formula & method & smallest distance between two N atoms [Å] & minimum N-Ti distance [Å] & smallest distance between two Ti atoms [Å] \\
\hline
Σ21 (4-21)[11-2] symmetric tilt grain boundary in rock-salt TiN & DFT-r2SCAN & 2.73 & 1.96 & 2.81 \\